First-principles data

Within DD-PBE0 on HSE06 geometries, Ga on As's site next to S on As's site in zinc-blende GaAs in F-43m (charge +1, spin 1, about Cs symmetry, nucleus: S with 4 Ga at 2.44 to 2.50 Å, part of the defect, 4.03 Å from the atom with the most spin) (remark: the ground state is unsure; the isotropic part lacks core polarization) is found to have an isotropic ³³S hyperfine constant of -0.64 MHz and an anisotropic ³³S hyperfine parameter b (A∥ = a + 2b) of 0.25 MHz.

The Na(i)-S(O) complex in alpha-quartz silica in #154 (charge 0, spin 1/2, about C1 symmetry, nucleus: S with 2 Si at 2.06 to 2.24 Å and 1 Na at 2.69 Å, part of the defect, 2.24 Å from the atom with the most spin) was studied in PBEsol on HSE06 geometries (remark: the isotropic part lacks core polarization), where its isotropic ³³S hyperfine constant equals 15.0 MHz and its anisotropic ³³S hyperfine parameter b (A∥ = a + 2b) equals 2.97 MHz.

The S(C)-O(C) complex in carbon in #227 (charge +1, spin 1/2, about Cs symmetry, nucleus: S with 3 C at 1.68 to 1.72 Å, part of the defect, 2.71 Å from the atom with the most spin) was studied in hybrid DFT (HSE06) (remark: the isotropic part lacks core polarization), where its isotropic ³³S hyperfine constant equals 26.1 MHz and its anisotropic ³³S hyperfine parameter b (A∥ = a + 2b) equals 2.14 MHz.

The S(Si)-Pt(Si) complex in silicon (charge +1, spin 1/2, about C1 symmetry, nucleus: S with 3 Si at 2.33 Å and 1 Pt at 2.45 Å, part of the defect, 2.45 Å from the atom with the most spin) was studied in r2SCAN on HSE06 geometries (remark: rough, as it's sensitive to the k-mesh; the isotropic part lacks core polarization), where its isotropic ³³S hyperfine constant equals -2.82 MHz and its anisotropic ³³S hyperfine parameter b (A∥ = a + 2b) equals -0.67 MHz.

Within r2SCAN on HSE06 geometries, the W(Hf)-S(O) complex in monoclinic hafnium oxide (charge -1, spin 3/2, on the O site with 3 Hf at a mean 2.08 Å, about C1 symmetry, nucleus: S with 1 W at 2.29 Å and 2 Hf at 2.40 to 2.49 Å, part of the defect, 2.29 Å from the atom with the most spin) (remark: the isotropic part lacks core polarization) is found to have an isotropic ³³S hyperfine constant of -2.61 MHz and an anisotropic ³³S hyperfine parameter b (A∥ = a + 2b) of -0.92 MHz.

O on P's site next to S on P's site in zinc-blende InP in F-43m (charge +1, spin 1/2, about Cs symmetry, nucleus: S with 4 In at 2.63 to 2.72 Å, part of the defect, 2.72 Å from the atom with the most spin) was studied in r2SCAN on HSE06 geometries (remark: this charge is never the stable one; the isotropic part lacks core polarization), where its isotropic ³³S hyperfine constant equals 17.8 MHz and its anisotropic ³³S hyperfine parameter b (A∥ = a + 2b) equals 1.99 MHz.

Within hybrid DFT (HSE06), Fe on Ga's site next to S on N's site in wurtzite GaN in P63mc (charge 0, spin 2, about Cs symmetry, nucleus: S with 3 Ga at 2.23 to 2.24 Å and 1 Fe at 2.29 Å, part of the defect, 2.29 Å from the atom with the most spin) (remark: the isotropic part lacks core polarization) is found to have an isotropic ³³S hyperfine constant of 11.7 MHz and an anisotropic ³³S hyperfine parameter b (A∥ = a + 2b) of 1.04 MHz.

S(O) in α-alumina in #167 (charge +1, spin 1/2, about C2 symmetry, nucleus: S with 4 Al at 2.13 to 2.28 Å, part of the defect and with the most spin) was studied in PBEsol on HSE06 geometries (remark: this charge is never the stable one; the isotropic part lacks core polarization), where its isotropic ³³S hyperfine constant equals 23.4 MHz and its anisotropic ³³S hyperfine parameter b (A∥ = a + 2b) equals 62.0 MHz.